First-principles data

| Compound | Functional | Remark | Harmonic free energy of adsorption at 10 Pa (200 °C) [eV] | Harmonic free energy of adsorption at 10 Pa (300 °C) [eV] | Harmonic free energy of adsorption at 10 Pa (400 °C) [eV] |
|---|---|---|---|---|---|
| Al(N(CH3)2)2F* on IrAl(110) with mixed Al/Ir termination | r2SCAN+rVV10//rev-vdW-DF2 | the same calculation in rev-vdW-DF2 missed its lab check on binding energies | -1.63 | -1.31 | -1.00 |
| SiCl2* on Si-terminated IrSi(011) (setting with b < a < c) | RPBE//rev-vdW-DF2 | the same calculation in rev-vdW-DF2 missed its lab check on binding energies; some starts fell apart, so it may be short-lived | -0.92 | -0.66 | -0.40 |
| Mo(N(CH3)2)4 adsorbed on Si-terminated tetragonal MoSi2(112) | optB88-vdW//rev-vdW-DF2 | the same calculation in rev-vdW-DF2 missed its lab check on binding energies; some starts fell apart, so it may be short-lived | -0.24 | 0.07 | 0.38 |
| cyclo[CH(SiI3)CHCHCHCH] adsorbed on Ni/Si-terminated NiSi(010) (axes b < a < c) | optB88-vdW//rev-vdW-DF2 | the same calculation in rev-vdW-DF2 missed its lab check on binding energies | -0.90 | -0.56 | -0.23 |
| Ir(211) with adsorbed CF3CHO | r2SCAN+rVV10//rev-vdW-DF2 | the same calculation in rev-vdW-DF2 missed its lab check on binding energies | -0.84 | -0.56 | -0.28 |
| HBr/C54-TiSi2(131) (Si/Ti-terminated, axis convention a < b < c) | optB88-vdW//rev-vdW-DF2 | the same calculation in rev-vdW-DF2 missed its lab check on binding energies; some starts fell apart, so it may be short-lived | 0.80 | 1.00 | 1.21 |
| PtF6 adsorbed on Si-terminated PtSi(011) (axes b < a < c) | RPBE//rev-vdW-DF2 | the same calculation in rev-vdW-DF2 missed its lab check on binding energies; some starts fell apart, so it may be short-lived | -4.26 | -4.01 | -3.76 |
| MoOI4 adsorbed on Mo(321) | optB88-vdW//rev-vdW-DF2 | the same calculation in rev-vdW-DF2 missed its lab check on binding energies; some starts fell apart, so it may be short-lived | -6.75 | -6.46 | -6.17 |